compound & symmetry & case & expt. & functional & remark & result \\
\hline
MnCo2 & Cmcm & (010) surface, 12.7 Å film & - & MACE-MPA-0 (machine-learned potential) & - & surface energy per unit area 2.2 J/m² \\
Cd3ZnSe3Te & Pmm2 & neutral Se vacancy (site 1 of 3), 32-atom cell, from the pure elements & - & PBEsol & - & E_f 2.8 eV \\
HgZn2SeTe2 & I-4m2 & neutral Zn vacancy, 30-atom cell & - & PBEsol & - & theoretical largest spacing between adjacent energy levels near the Fermi level 0.324 eV; theoretical E_LUMO − E_HOMO 0.000 eV \\
ScIn2Al2N5 & Cm & neutral Al vacancy (site 2 of 2), 30-atom cell & - & MS2 & doubtful: the moment doesn't fit the electron count, so bands are partly filled on this k-mesh & net magnetic moment of the simulation cell (spin only) 2.705 Bohr magnetons; maximum atom-resolved spin moment 0.443 Bohr magnetons \\
CsAgCl2 & P4/nmm & (001) surface, 9.7 Å film & CsAgCl2 (Cmcm): optical gap = 4.38 eV (powder, indirect, microcrystals grown with NaCl additive (Na/Ag = 0.5), Tauc plot) & mBEEF & - & theoretical VBM–CBM gap 3.1 eV \\
MgHg₃Zn₂Te₆ & P3m1, trigonal & - & - & PBEsol & - & unit-cell edge length a 4.491 Å; cell length c 22.05 Å \\
Si₄C₃Ge & Pmn2₁, orthorhombic & neutral Si vacancy defect (next to 3 C), 32-atom cell & - & HSE06 & - & density of states within about 0.4 eV of the Fermi energy 0.098 states/eV per atom \\
PbSnTe2 & R-3m & (11-20) surface, 9.0 Å film & - & PBEsol & - & E_vac − E_CBM 4.0 eV \\
Na₂TiTeO₆ & R3, rhombohedral & - & - & r2SCAN & - & formation enthalpy -2.2 eV atom⁻¹ \\
ordered Hf₀.₅Ti₁.₅Cu(110) surface & P4mm, tetragonal & 4.2 Å film & - & PBEsol & - & surface energy per unit area 2.1 J/m² \\
Y₃ZnN & Pnma, orthorhombic & Ga on the Zn site, 1 in 8 & - & r2SCAN & doubtful: the average over energy may be far from the value at the Fermi level itself, and can even change the other way & density of states within about 0.4 eV of the Fermi energy 0.321 states/eV per atom \\
MgRh6Si4 & P-6m2 & As substituting for Si (9-fold site), 1 in 12 & - & r2SCAN-L & doubtful: it includes the strain energy of another functional's geometry & substitutional energy 0.9 eV \\